First-principles data

1. self-supporting (011)-cut sheet of orthorhombic HfO₂ (polar space group Pmn2_1, No. 31) made up of 5 layers of cations, indexed on a 3.4 × 5.1 × 3.8 Å cell, with 2 × (O replaced by 2 F) on each face per 43 Å² cell, faces named by its polarization as cut: r2SCAN+rVV10 (remark: not checked against measurements; the film left that phase as it relaxed, and what it became depends on the search) excess normal force per unit width per face along the 6.81 Å cell edge (positive in tension) 4.78 N/m, half the slab's total excess 2D stress perpendicular to the 6.81 Å lattice vector (tensile positive) -1.70 N/m, excess shear stress abs(σ12) per slab surface (axis 1 along the 6.81 Å lattice vector) 1.25 N/m